compound  symmetry  system  theory  calculated electronic band gap [eV]
GaBr2  C2/m, No. 12  -  LDA  2.0
Na2PtS2  Immm, No. 71  -  DD-r2SCANH  2.0
MgHfPtZn  P-42m  -  r²SCAN  0.0
C6H3F5O3Se  P-1, No. 2  under 1.5 GPa pressure  rVV10  3.2